monoclinic LaAuTe2 [Pm]
functional: r²SCAN+rVV10
ΔE(VB1–VB2): 0.17 eV

monoclinic BaCoS2 [P21/m]
functional: r2SCAN
total magnetic moment per atom: 0.00 μ_B/atom